Simulation summary

Within r2SCAN, MgZn2Se3 (Cmc21) is found to have a hole effective mass (harmonic mean over directions) of 0.410 m0.
Within PBEsol, PbZn$_3$Se$_4$ (No. 160) is found to have a hole effective mass (harmonic mean over directions) of 0.485 m0.
Pb2ZrTiO6 (Cm) was studied in r2SCAN, where its hole effective mass (harmonic mean over directions) equals 0.594 m0.
Within rVV10, ScSb$_3$Se$_4$TeS (No. 6) is found to have a hole effective mass (harmonic mean over directions) of 0.207 m0, a G$_{VRH}$ of 19.96 GPa, a polycrystalline Young's modulus (Hill) of 50.27 GPa, a highest zone-center phonon frequency of the computed cell of 226.5 cm⁻¹, an energy of mixing ΔE$_{mix}$ (reference states: ScSb$_3$Se$_4$Te$_2$ and ScSb$_3$Se$_4$S$_2$, both in space group Pm) of 20.38 meV/atom and a Poisson's ratio (Voigt–Reuss–Hill average) of 0.260.
Sr$_2$OsO$_6$ (No. 147) was studied in HSE06 (remark: doubtful), where its hole effective mass (harmonic mean over directions) equals 1.922 m0.
Within HSE06, In$_2$GaSb$_3$ (No. 119) (remark: doubtful: the gap is so narrow that the bands may be inverted) is found to have a hole effective mass (harmonic mean over directions) of 0.043 m0.
Ca$_2$SrI$_6$ (No. 189) was studied in PBEsol (remark: doubtful), where its hole effective mass (harmonic mean over directions) equals 2.930 m0.
Sr$_3$Li$_2$Mg$_2$P$_4$ (No. 164) was studied in r²SCAN+SOC, where its hole effective mass (harmonic mean over directions) equals 0.470 m0.
Within optB86b-vdW, BePb$_3$S$_2$Te$_2$ (No. 160) is found to have a hole effective mass (harmonic mean over directions) of 0.652 m0.
Within PBEsol, Li$_2$PbSe$_3$ (No. 44) (remark: doubtful: two programs disagree under PBEsol) is found to have a hole effective mass (harmonic mean over directions) of 0.363 m0.
Within r²SCAN+rVV10, Ca$_2$LaBiO$_6$ (No. 148) (remark: doubtful) is found to have a hole effective mass (harmonic mean over directions) of 2.789 m0.
Within r2SCAN, YScCu$_2$Te$_4$ (No. 10) is found to have a hole effective mass (harmonic mean over directions) of 0.323 m0.
Within MS0, BeCdGeO$_4$ (No. 82) is found to have a hole effective mass (harmonic mean over directions) of 1.825 m0.
Within r2SCAN, Na$_2$LaScSeS$_3$ (No. 6) is found to have a hole effective mass (harmonic mean over directions) of 0.678 m0.
Within GAM, YInSe3 (Pnma) is found to have a hole effective mass (harmonic mean over directions) of 0.418 m0.
HgIn2Se2 (R-3m) was studied in r2SCAN, where its hole effective mass (harmonic mean over directions) equals 0.281 m0.
Mg2HgO3 (R-3m) was studied in r2SCAN, where its hole effective mass (harmonic mean over directions) equals 1.149 m0.
Within rMGGAC, Al$_2$CTe (No. 122) is found to have a hole effective mass (harmonic mean over directions) of 0.497 m0.
Within PBEsol, Ga$_2$In$_2$AlN$_5$ (No. 166) (remark: doubtful) is found to have a hole effective mass (harmonic mean over directions) of 0.647 m0.
Within PBEsol, Sr2SnPbO6 (Cm) (remark: doubtful) is found to have a hole effective mass (harmonic mean over directions) of 1.840 m0.
Li$_2$AgBiBr$_6$ (No. 146) was studied in PBEsol, where its hole effective mass (harmonic mean over directions) equals 1.345 m0, its G$_{VRH}$ equals 8.67 GPa, its polycrystalline Young's modulus (Hill) equals 23.38 GPa, its elastic stiffness c11 equals 38.39 GPa and its elastic stiffness c12 equals 20.66 GPa.
Within r²SCAN+rVV10, Sn$_2$Ge$_3$Si$_3$ (No. 8) is found to have a hole effective mass (harmonic mean over directions) of 0.108 m0 and an energy of mixing ΔE$_{mix}$ (reference states: Ge$_5$Si$_3$ and Sn$_5$Si$_3$, both in space group Cm) of 15.32 meV/atom.
Within EV93, CdIn$_2$SiO$_6$ (No. 148) is found to have a hole effective mass (harmonic mean over directions) of 1.679 m0.
Li$_2$ZrCl$_6$ (No. 148) was studied in LDA, where its hole effective mass (harmonic mean over directions) equals 1.715 m0.
Li$_2$CaMgCl$_6$ (No. 146) was studied in PBEsol, where its hole effective mass (harmonic mean over directions) equals 1.206 m0, its G$_{VRH}$ equals 15.90 GPa, its polycrystalline Young's modulus (Hill) equals 41.10 GPa, its elastic stiffness c11 equals 53.24 GPa, its elastic stiffness c12 equals 22.99 GPa and its elastic stiffness c13 equals 22.33 GPa.
Within EV93, NaYIn$_2$Cl$_6$ (No. 146) is found to have a hole effective mass (harmonic mean over directions) of 2.400 m0.
K$_2$ZnPbO$_4$ (No. 10) was studied in PBEsol, where its hole effective mass (harmonic mean over directions) equals 1.335 m0, its G$_{VRH}$ equals 38.73 GPa, its polycrystalline Young's modulus (Hill) equals 101.5 GPa, its Poisson's ratio (Voigt–Reuss–Hill average) equals 0.310 and its longitudinal acoustic velocity (polycrystalline average) equals 4.809 km/s.
Ti$_3$Pt$_3$Sn$_2$Si (No. 156) was studied in PBEsol, where its hole effective mass (harmonic mean over directions) equals 0.771 m0, its G$_{VRH}$ equals 64.02 GPa, its polycrystalline Young's modulus (Hill) equals 169.3 GPa, its elastic stiffness c11 equals 250.8 GPa and its elastic stiffness c12 equals 116.0 GPa.
Within LDA, ZnIn$_2$GeO$_6$ (No. 146) is found to have a hole effective mass (harmonic mean over directions) of 1.877 m0.
Sr4OSe3 (Pmmm) was studied in r²SCAN+D3(BJ), where its hole effective mass (harmonic mean over directions) equals 0.623 m0.
LiNbPtCd (No. 216) was studied in r2SCAN, where its hole effective mass (harmonic mean over directions) equals 0.266 m0.
Within LDA, Rb$_2$SO$_2$F$_4$ (No. 139) (remark: doubtful) is found to have a hole effective mass (harmonic mean over directions) of 6.149 m0.